Computed values

Compound & Symmetry & Theory & Remark & Density of states within about 0.4 eV of the Fermi level [states/eV per atom] \\
\hline
ZrTi$_6$Si$_4$ & R-3m & r²SCAN & - & 0.915 \\
MgCr$_5$Se$_8$ & F-43m & PBEsol & doubtful: the average over energy may be far from the value at the Fermi level itself, and can even change the other way & 0.304 \\